Calculated properties

Calculations on Mg₂ScCr₃S₈ [R3̄m, #166] with r2SCAN+rVV10 yield a volume of 19 Å³/atom.
Calculations on a (001) slab of Sr₂SbH [P4/nmm, #129] with r2SCAN+rVV10 yield an ionization energy of 3.1 eV.
With DFT (r2SCAN), we obtain for CsCu₂TaSe₄ [Ama2, #40] a density of 5.55 g/cm³, an energy above competing phases of -19 meV/atom and a cohesive energy of 4.23 eV/atom.
With DFT (r2SCAN), we obtain for V₂B₃ [Cmcm, #63] a plasma energy in r2SCAN of 4.60 eV, a resistivity at 300 K of a square wire 8 nm wide in r2SCAN of 20.4 μΩ cm, a phonon-limited resistivity at 77 K by Ziman's formula in r2SCAN of 0.48 μΩ cm, a Drude lifetime of the electrons at 300 K in r2SCAN of 17.8 fs, a rise of the phonon-limited resistivity with temperature at 300 K in r2SCAN of 0.489 % per K and a ratio of the highest to the lowest resistivity by direction in r2SCAN of 1.57.
With r2SCAN+U, we obtain for MnZrO₃ [R3c, #161] (remark: without scattering by spins) a lattice thermal conductivity along a at 300 K by the Boltzmann equation in r2SCAN+U of 6.93 W/(m K), a lattice thermal conductivity along b at 300 K by the Boltzmann equation in r2SCAN+U of 6.93 W/(m K), a lattice thermal conductivity along c at 300 K by the Boltzmann equation in r2SCAN+U of 7.65 W/(m K), a lattice thermal conductivity in its best direction at 300 K by the Boltzmann equation in r2SCAN+U of 7.65 W/(m K) and a mean lattice thermal conductivity with one isotope of each element at 300 K by the Boltzmann equation in r2SCAN+U of 7.19 W/(m K).
With DFT (r2SCAN), we obtain for scheelite-type silver pertechnetate an energy of formation of -1.2 eV/atom.
Calculations on CuAu-ordered InAlAs2 [P-4m2] with HSEsol yield a net moment of 0.0 μB/atom.
Calculations on Ac₃SnSe₂ [C2/c, #15] with r2SCAN+rVV10 yield a net moment of 0.0 μB/atom.
Calculations on copper diselenide (CuSe₂) [Pa3̄, #205] with DFT (r2SCAN) yield a shear modulus of 29 GPa and a Young's modulus of 77 GPa.
Calculations on TeSe₂ [P3̄m1, #164] with r2SCAN+rVV10 yield an energy of formation of 0.0 eV/atom.
When BaTiO3 (P4mm) is measured, the band gap is 3.3 eV (tetragonal). With DD-r2SCANH with spin-orbit coupling, we obtain for tetragonal barium titanate [P4mm, #99] a calculated band gap of 3.8 eV.
Calculations on SrAuIn3 [I4mm] with DFT (r2SCAN) yield a density of 7.90 g/cm³, an energy above competing phases of -21 meV/atom, a cohesive energy of 3.04 eV/atom and a states at Fermi level of 0.37 per eV per atom.
With r2SCAN with independent particles and G0W0's gap, we obtain for Ca₄Mg₃H₁₄ [P6̄2m, #189] (gap: G0W0, wavelength: 589, thickness: 500) a spread of the onset of absorption between polarisations of 0.22 eV, an absorption coefficient at 589 nm of 0.00 per μm, a limiting solar efficiency of a film 500 nm thick of 0.0 %, an electronic permittivity by independent particles of 3.39 and a Abbe number of 30.4.
With DFT (r2SCAN), we obtain for K₃Ta₂O₇ [I4/mmm, #139] a plasma frequency along a of 1.70 eV, a plasma frequency along b of 1.70 eV and a plasma frequency along c of 0.07 eV.
With DFT (r2SCAN), we obtain for Mg₂ZrCu [I4/mmm, #139] a resistivity at 300 K of a square wire 8 nm wide in r2SCAN, with any correction for spin-orbit coupling of 64.4 μΩ cm, a Drude lifetime of the electrons at 300 K in r2SCAN, with any correction for spin-orbit coupling of 12.4 fs, a phonon-limited resistivity at 77 K by Ziman's formula in r2SCAN, with any correction for spin-orbit coupling of 6.49 μΩ cm, a plasma energy in r2SCAN, with any correction for spin-orbit coupling of 3.30 eV, a rise of the phonon-limited resistivity with temperature at 300 K of 0.356 % per K and a ratio of the highest to the lowest resistivity by direction in r2SCAN, with any correction for spin-orbit coupling of 1.20.
Calculations on FeGa2Se4 [P-42m] with DFT (r2SCAN) yield a density of 5.00 g/cm³, an energy above competing phases of 3 meV/atom and a cohesive energy of 3.54 eV/atom.